Computed values

compound & space group & system & theory & atomic volume [Å³ per atom] \\
\hline
tetragonal InAlN$_2$ & #115 & +3% uniaxial strain along [100] & r2SCAN meta-GGA & 12.9 \\
rhombohedral SnZr$_3$Se$_8$ & #166 & - & HSE06+D3(BJ) & 24.7 \\